PBEsol predicts that a neutral Se-on-Cl antisite in K3BaSe2Cl (P4/mmm) (relative to the pure elements, supercell of 28 atoms) (remark: doubtful) has an E_form of 2.33 eV.
PBE gives a neutral interstitial Li atom in zinc-blende AlP (F-43m) (P-rich environment, 54 atoms per supercell) an E_form of 0.29 eV.
MACE-MPA-0 (machine-learned potential) gives a neutral Al vacancy in InAlS3 (R-3) (30-atom cell, from the pure elements) an E_form of 4.12 eV.
PET-MAD-S 1.6 (machine-learned potential) predicts that a neutral Se vacancy defect (site 3 of 5) in ordered Hg0.8Zn0.2Se (Cm) (relative to the pure elements, supercell of 30 atoms) has an E_form of 1.63 eV.
r2SCAN+SOC predicts that a neutral Si-on-Sn antisite (site 2 of 3) in ordered Si0.5Sn0.5 (Imm2) (Si-rich environment, 30 atoms per supercell) (remark: doubtful: it includes the strain energy of another functional's geometry) has an E_form of 0.31 eV.
PBEsol gives a neutral N vacancy defect (next to 2 In and 4 Sc) in BiSc2InN4 (P4/mmm) (relative to the pure elements, supercell of 32 atoms) an E_form of 2.49 eV.
SevenNet-0 (machine-learned potential) predicts that a neutral O vacancy defect (next to 1 Cu and 3 Zn) in CuZnO2 (P3m1) (relative to the pure elements, supercell of 36 atoms) has an E_form of 2.72 eV.
SCAN predicts that a neutral Ge vacancy defect (site 1 of 7) in ordered Ge0.7Si0.3 (R3m) (Ge-rich environment, 40 atoms per supercell) (remark: doubtful: it includes the strain energy of another functional's geometry) has an E_form of 2.98 eV.
PBEsol gives a neutral Sb-on-Au antisite (next to 5 In and 3 Sb) in Au2In3Sb (R3m) ((0001) biaxial strain ε = +2% (indexed on the ordered crystal's axes), 24 atoms per cell, elemental reference states) an E_form of 1.35 eV.
PET-OMat-S (machine-learned potential) gives a neutral interstitial H atom in LaCuOS (P4/nmm) (in-plane strain: +1% biaxial, plane: (001), cell size: 32 atoms, μi = μi(pure element)) an E_form of 1.44 eV.
r2SCAN+D3(BJ)-ATM gives a neutral La vacancy defect (site 1 of 2) in La2LuYO6 (Pm) (relative to the pure elements, supercell of 30 atoms) (remark: doubtful: it includes the strain energy of another functional's geometry) an E_form of 12.83 eV.
PBE gives a neutral Cr vacancy defect in a sheet of CrSiTe3 (relative to the pure elements, supercell of 30 atoms) (remark: doubtful: it includes the strain energy of another functional's geometry) an E_form of 2.04 eV.
MACE-MPA-0 (machine-learned potential) predicts that a neutral Al vacancy (site 4 of 5) in In2GaAl5N8 (P3m1) (48-atom cell, from the pure elements) has an E_form of 8.11 eV.
PET-OMAD-S (machine-learned potential) gives the neutral N self-interstitial in MgGeNSb (P3m1) (relative to the pure elements, supercell of 36 atoms) an E_form of 1.04 eV.
PBE predicts that a neutral Si vacancy defect (next to 4 Co) in Co3NiSi8 (Pmmm) (relative to the pure elements, supercell of 24 atoms) has an E_form of 2.20 eV.
WC gives a neutral Al-on-As antisite (next to 1 Al and 3 Ga) in ordered Ga0.8Al0.2As (I-4) (relative to the pure elements, supercell of 30 atoms) (remark: doubtful: it includes the strain energy of another functional's geometry) an E_form of 2.77 eV.
PET-OMat-S (machine-learned potential) gives a neutral P vacancy (5-fold site) in AgP2 (P21/c) (24-atom cell, P-rich) an E_form of 1.34 eV.
PET-OMAD-S (machine-learned potential) predicts that a neutral Ga-on-As antisite in InGa3P3As (P3m1) (32-atom cell, from the pure elements) has an E_form of 1.92 eV.
PBEsol gives a neutral P vacancy defect (site 3 of 3) in ordered InP0.6Sb0.4 (Cm) (relative to the pure elements, supercell of 30 atoms) an E_form of 2.34 eV.
RPBE gives a neutral O vacancy defect (next to 1 Zn) in ZnTlGaO4 (R3m) (relative to the pure elements, supercell of 28 atoms) an E_form of 2.09 eV.
SCAN gives a neutral interstitial O atom in hexagonal WC (C-rich environment, 36 atoms per supercell) (remark: doubtful: it includes the strain energy of another functional's geometry) an E_form of 3.17 eV.
PBE predicts that a neutral Zn vacancy defect in zinc-blende ZnO (Zn-rich environment, 32 atoms per supercell) (remark: doubtful: it includes the strain energy of another functional's geometry) has an E_form of 5.15 eV.
SCAN predicts that the neutral Ga self-interstitial in Ga2CS (R3m) (relative to the pure elements, supercell of 28 atoms) (remark: doubtful: it includes the strain energy of another functional's geometry) has an E_form of 4.72 eV.
PBE predicts that a neutral N vacancy defect (site 15 of 16) in ordered Si1.25Ge1.75N4 (P1) (relative to the pure elements, supercell of 28 atoms) (remark: doubtful) has an E_form of 3.13 eV.